Within r²SCAN, InLuO3 (P63cm, hexagonal) is found to have a highest principal lattice thermal conductivity (LTC) at room temperature from an r2SCAN phonon BTE calculation of 10.70 W/mK.
BaGeLi2Te4 (I-42m, tetragonal) was studied in r²SCAN, where its highest principal lattice thermal conductivity (LTC) at room temperature from an r2SCAN phonon BTE calculation equals 1.81 W/mK.
In3AsP2 (Cc) was studied in r2SCAN+rVV10, where its highest principal lattice thermal conductivity (LTC) at room temperature from an r2SCAN phonon BTE calculation equals 33.59 W/mK.
Within r²SCAN, BaO3Sr2 (P-3m1, trigonal) is found to have a highest principal lattice thermal conductivity (LTC) at room temperature from an r2SCAN phonon BTE calculation of 4.23 W/mK.